First-principles data

Compound, System, Functional, Remark, Result
a free-standing (001) film of 7 cation layers cut from polar orthorhombic (Pca21) ZrO2, "polar axis c, bare, faces named by its polarization as cut", PBEsol on r²SCAN+rVV10 geometries, "not checked against measurements; the film left that phase as it relaxed, and what it became depends on the search", "surface excess energy per unit area relative to the parent crystal, averaged over both sides 1.448 J m⁻²; relative energy with the bulk monoclinic (P21/c) phase set to zero 397.0 meV per cation; vacuum level difference between the polar faces (positive minus negative) 0.04 eV"
"freestanding Hf0.5Zr0.5O2 membrane with (112) faces and 6 cation layers, derived from the tetragonal P42/nmc polymorph", "indexed on a 3.6 × 3.6 × 5.2 Å cell, Hf and Zr in alternate planes, bare", one-shot HSE06 on r²SCAN+rVV10 orbitals and geometries, "not checked against measurements; the film left that phase as it relaxed, and what it became depends on the search", "surface excess energy per unit area relative to the parent crystal, averaged over both sides 1.425 J m⁻²; relative energy with the bulk monoclinic (P21/c) phase set to zero 669.6 meV per cation"
free-standing rhombohedral (R3) HfO2(111) slab with 3 cation layers, "indexed on a 5.1 × 5.1 × 5.1 Å cell, bare, faces named by its polarization as cut", r²SCAN+rVV10, "not checked against measurements; the film left that phase as it relaxed, and what it became depends on the search", "surface excess energy per unit area relative to the parent crystal, averaged over both sides 1.356 J m⁻²; relative energy with the bulk monoclinic (P21/c) phase set to zero 810.4 meV per cation; vacuum level difference between the polar faces (positive minus negative) 0.00 eV"